Ba1 Fe4 O7 (P6$_{3}$/m) was studied in HSE (remark: not the ground state; doubtful: it includes the strain energy of another functional's geometry), where its ΔE$_{f}$ equals -1.92 eV/atom.
Within GGA-PBEsol, Br2 Cs1 Cu1 (P4/nmm) is found to have a ΔE$_{f}$ of -1.12 eV/atom.
Within GGA-PBEsol, ordered LiMg$_{0.5}$Cd$_{0.5}$N (R3m) is found to have a ΔE$_{f}$ of -0.35 eV/atom.
Within SevenNet-0 (machine-learned potential), Ni5B2 (Cmmm) is found to have a ΔE$_{f}$ of -0.16 eV/atom.
Within vdW-DF, SnSiC2 (R3m) (remark: doubtful: it includes the strain energy of another functional's geometry) is found to have a ΔE$_{f}$ of 0.87 eV/atom.
Within LDA, Sc4InC2Pb (P-6m2) (remark: doubtful: it includes the strain energy of another functional's geometry) is found to have a ΔE$_{f}$ of -0.65 eV/atom.
Within r²SCAN, Au1 In3 Nd1 (I4mm) (remark: doubtful: it includes the strain energy of another functional's geometry) is found to have a ΔE$_{f}$ of -0.58 eV/atom.
CuCdAlSe3 (Cm) was studied in HSE, where its ΔE$_{f}$ equals -0.77 eV/atom.
La1 Pd2 Rh1 Sn3 Y2 (Amm2) was studied in mBEEF, where its ΔE$_{f}$ equals -1.07 eV/atom.
Ag1 Cu3 In3 (I4mm) was studied in MS-PBEl (remark: doubtful: it includes the strain energy of another functional's geometry), where its ΔE$_{f}$ equals 0.07 eV/atom.
As1 B1 Ga2 P2 (I$\bar{4}$m2) was studied in r²SCAN, where its ΔE$_{f}$ equals -0.24 eV/atom.
Within r²SCAN, Br2 Cl2 Mg1 Na2 (I4/mmm) is found to have a ΔE$_{f}$ of -1.91 eV/atom.
Cu4 In3 Pd1 (P3m1) was studied in r²SCAN, where its ΔE$_{f}$ equals 0.18 eV/atom.
SbRuO3 (Pm-3m) was studied in GGA-PBEsol (remark: doubtful), where its ΔE$_{f}$ equals -0.62 eV/atom.
Within GGA-PBEsol, Pt2BiSbAs2 (P21) is found to have a ΔE$_{f}$ of -0.42 eV/atom.
tricesium hexafluoroaluminate (I4/m) was studied in HSE, where its ΔE$_{f}$ equals -3.26 eV/atom.
Ag2 Mo1 Pt4 Ti1 (P$\bar{4}$m2) was studied in GGA-PBEsol, where its ΔE$_{f}$ equals -0.14 eV/atom.
Within LDA, calcium tin oxide (P4/mbm) is found to have a ΔE$_{f}$ of -2.56 eV/atom.
C$_{13}$H$_{10}$N$_{4}$Se$_{5}$ (C2) was studied in r2SCAN+D3(BJ), where its ΔE$_{f}$ equals 0.13 eV/atom.
ordered LiNbSe$_{1.5}$S$_{0.5}$ (P3m1) was studied in optB88-vdW (remark: doubtful: it includes the strain energy of another functional's geometry), where its ΔE$_{f}$ equals -1.22 eV/atom.
Within RPA@r2SCAN, Ga1 O3 Y1 (R3c) is found to have a ΔE$_{f}$ of -2.99 eV/atom.
ordered Na$_{2}$AuI$_{2.5}$Cl$_{0.5}$ (C2/m) was studied in HSE, where its ΔE$_{f}$ equals -0.99 eV/atom.
Co3 Fe4 Mn1 (Pmmm) was studied in PET-OMat-S (machine-learned potential), where its ΔE$_{f}$ equals 0.05 eV/atom.
NiCo2Sn2 (Pmma) was studied in r²SCAN (remark: doubtful: it includes the strain energy of another functional's geometry), where its ΔE$_{f}$ equals 0.01 eV/atom.
Al4 Au2 Pd1 Pt1 Sr2 (Amm2) was studied in PET-OMat-S (machine-learned potential), where its ΔE$_{f}$ equals -0.76 eV/atom.
Pt2Si3 (P63/mmc) was studied in r2SCAN-L, where its ΔE$_{f}$ equals -0.39 eV/atom.
Within GGA-PBEsol, B2 O7 Pb2 Si1 (P$\bar{4}$2$_{1}$m) is found to have a ΔE$_{f}$ of -2.15 eV/atom.
ordered Zr$_{0.25}$Ti$_{0.75}$Si$_{0.75}$Ge$_{0.25}$ (Pm) was studied in GGA-PBEsol, where its ΔE$_{f}$ equals -0.83 eV/atom.
Within r2SCAN+SOC, Zr6CAs (R-3) is found to have a ΔE$_{f}$ of -0.47 eV/atom.
Within SevenNet-l3i5 (machine-learned potential), Ba1 S2 Y2 (I4/mmm) (remark: doubtful: it relaxed to a cell whose proportions differ from the given one's by over 8%) is found to have a ΔE$_{f}$ of -1.26 eV/atom.
Within MACE-MPA-0+D3(BJ) (machine-learned potential), SrCaTi2N4 (P4mm) is found to have a ΔE$_{f}$ of -1.54 eV/atom.
Within GGA-PBEsol, Mn1 Mo1 (P4/nmm) (remark: not the ground state) is found to have a ΔE$_{f}$ of 0.12 eV/atom.